Calculated properties

Task: estimate the LAK on r2SCAN geometries result for a Ga atom (neighbours O at 1.88, 1.90 and 1.92 Å; H at 1.58 Å; nearest metal In at 3.05 Å; 1.58 Å from the defect) at an O vacancy holding one H (charge +1; as H on metal; the missing O was bonded to 2 Ga and 1 Zn; nearest metals Ga at 1.8 Å, Ga at 2.1 Å, Zn at 2.7 Å, In at 3.6 Å and In at 3.9 Å) in underdense amorphous InGaZnO4 of density 5.24 g/cm³ (remark: such values missed their lab check; a learned potential made the glass).
Answer: ⁷¹Ga QCC (C_Q) -23.3 MHz and ηQ 0.84